Calculated properties

a free-standing (001) film of 6 cation layers cut from monoclinic (P21/c) Hf0.5Zr0.5O2, Hf and Zr in alternate planes, 2×1 cell, bare, doped with 2 N for O and 1 O vacancy per 53 Å² cell, dopants in the middle layers by r2SCAN+rVV10 (remark: not checked against measurements; the doped film is only metastable; its sign can depend on which middle layer the dopants took) => dopant-induced change in the vacuum energy difference across the slab (surface with higher E_vac before doping minus the opposite surface) 0.31 eV
substitutional C on one Al site 5.7 Å below the Al-terminated NiAl(100) surface, off-site relaxation of C by BEEF-vdW on rescaled rev-vdW-DF2 geometries (remark: the same calculation in rev-vdW-DF2 missed its lab check on pure metals; the clean slab may be magnetic; a host atom moved far off its site; metastable, as a structure with a displaced host atom lies lower) => formation energy of substitutional C at the Al site with respect to CH4(g) − 2 H2(g) and Al(s) 5.47 eV
amorphous phase of In-Ga-Zn-O with 5:1:3 cation stoichiometry, hydroxyl's O at interstitial H (charge +1) by r2SCAN ΔSCF (remark: a learned potential made the glass; some sites aren't minima in HSE06; some sites include a lasting rearrangement of the glass) => 1-standard-deviation spread of the O 1s XPS chemical shift over 25 sites 0.37 eV
zirconium disilicide (ZrSi2) [#63], cadmium substituting for silicon, lowest-energy inequivalent site by PBEsol on r2SCAN geometries (remark: not checked against measurements) => dissolution energy of Cd with elemental bulk Cd and Si as reference states 0.85 eV
a Si dangling bond (backed by three Si) with added O near the interface of SiO2 on Si0.75Ge0.25(001) strained to Si, 0.8 Å into the Si0.75Ge0.25 from interface 2 by r²SCAN (remark: one site in one model; the site was built around H, so may be tight; a lower structure may be missing; the passivant also bonds to other atoms; not checked against measurements) => passivation reaction energy relative to O2 molecules, with the Fermi level at Si0.75Ge0.25 midgap (negative if exothermic) -3.29 eV, passivation reaction energy (negative if exothermic) from H2O, releasing H2 (Fermi level at mid-gap of Si0.75Ge0.25) -0.81 eV
fluorinated monoclinic ZrO2(001), with 7.5 bridging F per nm², after replacing 2.8 O per nm² by 2 F each, removal of one surface atom as ZrF4(g), 1.07 nm² cell by r2SCAN+rVV10 (remark: not checked against measurements; a rebuilt layer, which a real surface needn't reach; an upper bound) => energy of removal at the most favourable site found, using surface ligands where any are needed 4.69 eV
adsorbate-free Cu(100), surface Cu atom (bonded to H and 8 Cu; level with the adsorbate-free surface's top heavy atom; one of 4 alike) beside adsorbed atomic H, areal coverage of 0.99 per square nanometer by r2SCAN+rVV10 => bonded Cu–H distance 1.86 Å, minimum bond distance r_min(Cu–Cu) 2.48 Å, max. Cu-Cu bond distance 2.53 Å
CH3CH2I* → CH2CH2I* + H* on Mo(110) already carrying 5.3 × 10¹⁴ I adatoms/cm², slab area 1.12 × 10⁻¹⁴ cm² per cell by harmonic transition-state theory on RPBE//rev-vdW-DF2 (remark: the barrier may be too high, as the path starts above the reactants' lowest state; the saddle is mainly another motion than the bond's breaking; further bonds break past the saddle; the reactant is unbound in this method, so this means little) => log10 kf(200 °C) in s⁻¹ 4.3, log10 kf(300 °C) in s⁻¹ 5.7, log10 kf(400 °C) in s⁻¹ 6.8
wurtzite AlN [P63mc], Hf on Al's site next to Y on Al's site, charge 0, spin 1/2, about C1 symmetry, nucleus: N with 2 Al at 1.82 to 1.84 Å, 1 Hf at 2.02 Å and 1 Y at 2.19 Å, 2.02 Å from the atom with the most spin by HSE => site-projected net spin of p character (PAW sphere) 0.012 electrons
H/Ge(111) at a coverage of one H on every top-layer Ge atom, etch step (*Ge)GeH(OH)2 → *GeH + Ge(OH)2(g) (Ge(OH)2 leaving), simulation box with 1.25 nm² in-plane area by HSE06-D3(BJ)//r2SCAN+rVV10 with a CCSD(T) cluster correction (remark: not checked against measurements) => energy change to the adsorbed products prior to desorption 0.67 eV
Sb_Bi defect in a free-standing BiOCl monolayer by r2SCAN+rVV10 (remark: such values missed their lab check) => (0/2-) level relative to the valence band maximum 3.82 eV, (0/2-) level's depth below the conduction band minimum -0.63 eV, CTL (0/-2) w.r.t. vacuum -3.89 eV, (2+/0) level relative to the valence band maximum 0.61 eV, (2+/0) level's depth below the conduction band minimum 2.58 eV, CTL (+2/0) w.r.t. vacuum -7.10 eV
ZnTe (F-43m) with Ga on 3.12% of the Zn sites (5.6×10²⁰ cm⁻³), periodic array of neutral dopants, at the undoped r2SCAN+rVV10 lattice, no spin-orbit coupling by r²SCAN (remark: not checked against measurements; its carriers are neither clearly free nor bound) => mean energy of the minority-spin Ga s level in the conduction band (above the valence band edge) 1.96 eV, bottom of the minority-spin Ga s level in the conduction band (above the valence band edge) 1.75 eV, top of the minority-spin Ga s level in the conduction band (above the valence band edge) 2.06 eV, filling of the minority-spin Ga s level in the conduction band 2 %, share on Ga of the minority-spin Ga s level in the conduction band 30 %
SiH2(NHtBu)2 adsorbed on bare bixbyite In2O3(111), coverage 0.56 per nm², intact by r2SCAN+rVV10 (remark: at best metastable, as a reacted form is lower in r2SCAN+rVV10) => d_min(N_ads-In_surf) 2.24 Å, d_min(Si_ads-O_surf) 1.73 Å, minimum H-bond length, adsorbate N-H···O (H···acceptor distance) 2.28 Å, largest Δd(Si-N) on adsorption 0.236 Å, largest Δd(C-N) on adsorption 0.029 Å, largest Δd(Si-H) on adsorption 0.024 Å
antimony telluride (Sb2Te3), PKA on the Te sublattice, tetradymite structure, recoil atom with 6 Sb bonds, 140-atom supercell at 0 K, r2SCAN+rVV10 equilibrium lattice, kicked along [0.09 0.91 -1 -0.23], 41° off the nearest bond, line of flight 0.9 Å from the Te atom 4.3 Å ahead, one trajectory, recoil energy 17.2 eV by HSE06 on r2SCAN geometries (remark: not checked against measurements) => stored energy of the relaxed damage 2.97 eV
α-alumina [#167], silicon substituting for aluminum complexed with zinc substituting for aluminum, charge -1, spin 1/2, about C1 symmetry, nucleus: Si with 3 O at 1.68 to 1.74 Å, part of the defect and with the most spin by PBEsol on HSE06 geometries (remark: this charge is never the stable one; the isotropic part lacks core polarization) => ²⁹Si isotropic hyperfine coupling constant -2272 MHz, anisotropic ²⁹Si hyperfine constant b (A∥ = a + 2b) -37.3 MHz
β-silicon nitride [#176], palladium substituting for silicon, charge 0, spin 1, about C1 symmetry, nucleus: Si with 4 N at 1.69 to 1.74 Å, 3.1 Å from the atom with the most spin by HSE (remark: the ground state is unsure; the isotropic part lacks core polarization) => ²⁹Si isotropic hyperfine coupling constant -3.13 MHz, anisotropic ²⁹Si hyperfine constant b (A∥ = a + 2b) -0.78 MHz
dipolar dissociation (DD) channel e⁻ + Mn(SiH3)(CO)5 → [SiH3]⁻ + [Mn(CO)5]⁺ + e⁻ (gas phase) by ωB97M-V//ωB97X-D3(BJ) (remark: not checked against measurements; far from the other functionals; the double hybrid and the other functionals disagree) => thermodynamic threshold energy at 0 K 8.33 eV
gas-phase insertion Ru(CH3)Cp(CO)2 + SiF2 → Ru(SiF2CH3)Cp(CO)2 by ωB97X-D3(BJ) => entropy of the singlet transition state for step 1 of 2 relative to the separated reactants at 298 K and 1 bar -168.0 J/(mol K), ZPE contribution to ΔH‡ referenced to infinitely separated reactants (singlet channel, step 1 of 2) 1.9 kJ/mol
(001)Si/Si3N4 structure, Si atom (bonded to 1 H at 1.50 Å and 3 N at 1.67 to 1.74 Å; bonded to the added H; 1.8 Å into the amorphous Si3N4 from the interface) at an N vacancy with added H (charge 0; 0.3 Å into the amorphous Si3N4 from the interface) in a stack by HSE (remark: one small model of the interface; atoms move off their sites) => ground-state IAO charge of Si 1.30 e
CdMg3Te4 [#215], silicon at an interstitial site, alloy with ordered site occupancies by G0W0 from r2SCAN + r2SCAN+rVV10 relaxation energies (remark: a lower state may be missing; spin-orbit coupling matters here, and is left out; the host's gap may be too narrow; not converged with the cell's size; not checked against measurements) => (2+/1+) level relative to the valence band maximum 1.59 eV, (1+/0) level relative to the valence band maximum 1.74 eV, (0/1-) level relative to the valence band maximum 2.87 eV
molybdenum mononitride (MoN) [#62], Mg_{i} diffusion, setting with b shortest and a longest by r²SCAN (remark: not checked against measurements; the perfect host can distort, which makes this less sure) => Em along [010] 1.74 eV, migration barrier in all three dimensions 2.50 eV, transition-state solution energy of Mg, highest saddle, vs. elemental bulk Mg 8.95 eV
O-site Cl in amorphous Ga-Zn mixed oxide ([Ga]:[Zn] = 1:5), O site originally coordinated by Ga (1.82 Å) and three Zn (1.94, 2.07 and 2.11 Å) by r²SCAN (remark: a learned potential made the glass; not checked against measurements; one site in one model) => Fermi level, counted upwards from the conduction band minimum, at which the ion takes two electrons and parts into a neutral O vacancy and a distant ion (charge +1) -0.05 eV
Cl segregated to the Σ3 (111)[1-10] symmetric tilt GB in body-centred cubic W, interstitial, 5.75 solute atoms/nm² by r2SCAN + Landauer transport (remark: this method missed its lab check on pure metals' clean boundaries; the functionals differ widely on the added resistance; may not be converged) => impurity-induced excess boundary resistance (resistance × area) 0.26 fΩ m², area-normalized resistance 1.73 fΩ m², R̄ 59.3 %, Landauer conductance divided by cross-sectional area 0.3437 ×10¹⁵ S/m²
BCl3 on Rh(100) by optB88-vdW//rev-vdW-DF2 (remark: the same calculation in rev-vdW-DF2 missed its lab check on binding energies) => harmonic free energy of adsorption at 10 Pa and 200 °C -0.33 eV, harmonic free energy of adsorption at 10 Pa and 300 °C -0.08 eV, harmonic free energy of adsorption at 10 Pa and 400 °C 0.16 eV